| compound | system | method | smallest-magnitude principal value of the ¹⁷O hyperfine tensor [MHz] | principal component of A(¹⁷O) with the second-largest magnitude [MHz] | largest-magnitude principal value of the ¹⁷O hyperfine tensor [MHz] | core-polarization contribution to the ¹⁷O isotropic hyperfine coupling constant [MHz] |
|---|---|---|---|---|---|---|
| low quartz (SiO2) | (C_{Si} + N_{O}) complex, charge 0, spin 1/2, about C1 symmetry, nucleus: O with 2 Si at 1.61 Å, 2.74 Å from the atom with the most spin | DFT-HSE06 | 1.68 | 1.73 | -13.6 | 3.97 |
| monoclinic HfO2 | (La_{Hf} + V_{O}) complex, charge -2, spin 1/2, on the O site with 3 Hf at a mean 2.08 Å, about C1 symmetry, nucleus: O with 4 Hf at 2.15 to 2.31 Å, 3.96 Å from the atom with the most spin | DFT-HSE06 | -5.80 | -5.88 | -11.7 | 1.18 |